DFT results

## 4H-SiC, As_Si–N_i center, 4H, q = 0, C1 defect symmetry
RPBE at r2SCAN's lattice results
N–C bond length at the defect: 1.419 Å